Si transport along the (11-21)/[1-100] symmetric tilt grain boundary in hexagonal close-packed Ru by RPBE (remark: the same calculation in r2SCAN missed its lab check) → ΔE for moving the solute from its most stable bulk Ru site to the segregation site (negative = downhill) -0.71 eV